[r2SCAN+rVV10 shifted to the HSE06 gap] C8H6Cu2I2N2 (space group P21/c): long-wavelength index of refraction = 2.17, high-frequency dielectric constant ε∞ = 4.70, refractive index at 589 nm = 2.62, birefringence Δn at long wavelengths = 0.260, Δn at 589 nm = 0.778, photon energy at which the direct absorption coefficient reaches 1 μm⁻¹ = 1.88 eV
[r2SCAN+rVV10 shifted to the HSE06 gap] C5H8N4O2 (space group Pca21): long-wavelength index of refraction = 1.63, high-frequency dielectric constant ε∞ = 2.64, refractive index at 589 nm = 1.64, birefringence Δn at long wavelengths = 0.180, Δn at 589 nm = 0.189, Vd = 53
[r2SCAN shifted to the HSE06 gap] Cu2Ga2TeS3 (space group C2, No. 5): long-wavelength index of refraction = 2.75, high-frequency dielectric constant ε∞ = 7.59, refractive index at 589 nm = 3.10, birefringence Δn at long wavelengths = 0.012, Δn at 589 nm = 0.060, photon energy at which the direct absorption coefficient reaches 1 μm⁻¹ = 1.87 eV
[r2SCAN+rVV10 shifted to the HSE06 gap] C10H8ClN (space group Pca2_1, No. 29): long-wavelength index of refraction = 1.87, high-frequency dielectric constant ε∞ = 3.49, refractive index at 589 nm = 1.94, birefringence Δn at long wavelengths = 0.138, Δn at 589 nm = 0.153, Vd = 15
[r2SCAN shifted to the HSE06 gap] In2TiO5 (space group Cmcm, No. 63): long-wavelength index of refraction = 2.03, high-frequency dielectric constant ε∞ = 4.11, refractive index at 589 nm = 2.09, birefringence Δn at long wavelengths = 0.054, Δn at 589 nm = 0.059, Vd = 24
[r2SCAN shifted to the HSE06 gap] AcAg2O4 (space group C2/c, No. 15): long-wavelength index of refraction = 2.66, high-frequency dielectric constant ε∞ = 7.06, refractive index at 589 nm = 2.35, birefringence Δn at long wavelengths = 0.457, Δn at 589 nm = 0.537, photon energy at which the direct absorption coefficient reaches 1 μm⁻¹ = 1.68 eV
[r2SCAN shifted to the HSE06 gap] Li2NdDyO2Se2 (space group P4mm, No. 99): long-wavelength index of refraction = 2.25, high-frequency dielectric constant ε∞ = 5.06, refractive index at 589 nm = 2.34, birefringence Δn at long wavelengths = 0.092, Δn at 589 nm = 0.107, Vd = 20
[r2SCAN shifted to the HSE06 gap] Li2PuAsN (space group I4/mcm): long-wavelength index of refraction = 3.63, high-frequency dielectric constant ε∞ = 13.1, refractive index at 589 nm = 3.15, birefringence Δn at long wavelengths = 0.511, Δn at 589 nm = 0.604, photon energy at which the direct absorption coefficient reaches 1 μm⁻¹ = 0.77 eV